Simulation summary

Within r²SCAN, ordered NiGa<sub>0.5</sub>Al<sub>0.5</sub> [P4/mmm] is found to have an absorption of a small sphere in water (400 to 700 nm) of 20 μm²/μm³ and an absorption of a small sphere in water (700 to 1350 nm) of 10 μm²/μm³.

IrAl<sub>3</sub> [P6<sub>3</sub>/mmc] was studied in r²SCAN, where its absorption of a small sphere in water (400 to 700 nm) equals 8.1 μm²/μm³ and its absorption of a small sphere in water (700 to 1350 nm) equals 5.2 μm²/μm³.

Within r2SCAN+rVV10, antiperovskite Pr3InN [Pm-3m] is found to have an absorption of a small sphere in water (400 to 700 nm) of 17 μm²/μm³ and an absorption of a small sphere in water (700 to 1350 nm) of 3.4 μm²/μm³.

Within r²SCAN, Mg<sub>4</sub>Ag [I4/mmm] is found to have an absorption of a small sphere in water (400 to 700 nm) of 5.7 μm²/μm³ and an absorption of a small sphere in water (700 to 1350 nm) of 1.8 μm²/μm³.

Within r²SCAN, La<sub>4</sub>Sc [I4/mmm] is found to have an absorption of a small sphere in water (400 to 700 nm) of 15 μm²/μm³ and an absorption of a small sphere in water (700 to 1350 nm) of 3.5 μm²/μm³.

Pd<sub>6</sub>Zn<sub>2</sub>B [Fm-3m] was studied in r²SCAN, where its absorption of a small sphere in water (400 to 700 nm) equals 19 μm²/μm³ and its absorption of a small sphere in water (700 to 1350 nm) equals 3.2 μm²/μm³.

RbLuCuTe<sub>3</sub> [Cmcm] was studied in r2SCAN+rVV10, where its absorption of a small sphere in water (400 to 700 nm) equals 4.5 μm²/μm³ and its absorption of a small sphere in water (700 to 1350 nm) equals 16 μm²/μm³.

ordered HfTe<sub>1.5</sub>Se<sub>0.5</sub> [P-3m1] was studied in r2SCAN+rVV10, where its absorption of a small sphere in water (400 to 700 nm) equals 17 μm²/μm³ and its absorption of a small sphere in water (700 to 1350 nm) equals 3.3 μm²/μm³.